First-principles data

crystal  space group  case  functional  remark  electron affinity [eV]
BaZn2Sb2  P-3m1  (11-20) surface, 9.1 Å film  rMS-RPBEl  -  2.58
CdZn2S2Se  R3m  (11-20) facet, film thickness 3.9 Å  PBEsol  -  3.50
YHBrI  P-3m1  sheet, 1 layer  LDA  doubtful  2.82
thallium fluoride  Pmmn  (010) facet, film thickness 8.9 Å  WC  -  2.28
MgNb2S4  Pnnm  (100) facet, film thickness 14.3 Å  HSE06  doubtful: the run may have ended in a false, metastable or unconverged electronic or spin state  4.48
KTe  P63/mmc  (11-20) surface, 5.6 Å film  r2SCAN  -  2.09
Be2SnGeP4  I-4  (100) facet, film thickness 5.3 Å  PBEsol  doubtful: the cells may differ in a second way, such as a distortion that only some of them made, so their differences needn't come from the stated change  4.50
ordered Mg0.2Cd0.8S  R3m  (11-20) facet, film thickness 6.2 Å  HSE06  -  3.56
YAgS2  -  thin (001)-oriented layer, thickness ≈ 12 Å, indices referred to the ordered cell  OFR2  -  3.43
cesium metavanadate  Pbcm  (010) facet, film thickness 12.1 Å  TASK  -  2.44
PbO2  Pnma  (001) surface, 5.6 Å film  HSE06  -  7.12
CsAuTe2Se  C2/c  (100) facet, film thickness 9.7 Å  EV93  -  3.41
SrMg2F6  P-31m  (11-20) surface, 10.5 Å film  BLYP  -  2.10
ordered GaP0.6As0.4  Cm  (010) facet, film thickness 7.8 Å  HSE06  -  3.86
Li2HOCl  P4mm  nanosheet, 2-layer stack  rVV10  doubtful  8.32
Li3UO4  I4/mmm  (100) facet, film thickness 4.4 Å  r2SCAN  -  1.80